{"formula": "CaCuPt2O6", "sg": "Cmmm", "case": "temperature: 300, mass of: Ca, mass: 137.3", "xc": "Boltzmann equation in r2SCAN+U, with Ca's mass set to 137.3", "remark": "without scattering by spins", "lattice thermal conductivity along the b axis at 300 K (BTE, r2SCAN+U) with the atomic mass of one element modified [W m-1 K-1]": 25.46, "c-axis lattice thermal conductivity at 300 K from the Boltzmann transport equation in r2SCAN+U with the atomic mass of one element modified [W m-1 K-1]": 52.24}
{"formula": "Mg3VO4", "sg": "Pm-3m", "case": "temperature: 300, mass of: V, mass: 24.3", "xc": "Boltzmann equation in r2SCAN+U, with V's mass set to 24.3", "remark": "without scattering by spins", "lattice thermal conductivity along the b axis at 300 K (BTE, r2SCAN+U) with the atomic mass of one element modified [W m-1 K-1]": 45.44, "c-axis lattice thermal conductivity at 300 K from the Boltzmann transport equation in r2SCAN+U with the atomic mass of one element modified [W m-1 K-1]": 45.44}